Simulation summary

r2SCAN+rVV10 predicts that the reaction H(g) + H* → H2(g) (abstraction by a radical) at a surface Si atom on H-terminated Si(001)-(2×1) under −1.5% biaxial strain (2.29 nm² cell) has a ZPE contribution to the overall reaction energy, with reactants and products both at infinite separation of 0.06 eV.

r2SCAN+rVV10 predicts that the etch step H(g) → H (on its neighbour Si), with the surface's Ge-Si parted (the first reaction of H• near the Ge-Si back bond of (*Si)2GeF2; once the site has reacted with 1 F2) on Si0.5Ge0.5(100)-(2×1) surface, each dimer atom capped by one F (at a site where one Si atom starts bonded to Si at 2.35, Ge at 2.39, Ge at 2.39, Ge at 2.40 Å, 1.22 nm² cell) (remark: one random arrangement of the alloy) has a zero-point energy correction to the reaction energy, from separated reactants to product of 0.18 eV.